Simulation summary

crystal  space group  method  remark  energy of mixing from Ca2IrO4 and Mn2IrO4 in the Cmmm structure [meV/atom]
CaMnIrO4  P2/m  AM05  doubtful: it includes the strain energy of another functional's geometry  -29.94